1. interstitial H in amorphous InGaZnO4, 168-atom sample no. 6: HSE06 + transition-state theory with r²SCAN prefactors (remark: a learned potential made the glass; the activation energy is too high, to judge by measurements) lg(D / cm² s⁻¹) at 100 °C for q = +1 -19.0, lg(D / cm² s⁻¹) at 200 °C for q = +1 -15.3, lg(D / cm² s⁻¹) at 300 °C for q = +1 -12.9, lg(D / cm² s⁻¹) at 400 °C for q = +1 -11.2
2. a-In-W-O (In:W = 5:1) containing an H_i defect, 165-atom model no. 4: r²SCAN + transition-state theory (remark: a learned potential made the glass; the activation energy is too high, to judge by measurements on In-Ga-Zn oxides) lg(D / cm² s⁻¹) at 100 °C for q = +1 -18.1, lg(D / cm² s⁻¹) at 200 °C for q = +1 -14.7, lg(D / cm² s⁻¹) at 300 °C for q = +1 -12.5, lg(D / cm² s⁻¹) at 400 °C for q = +1 -10.9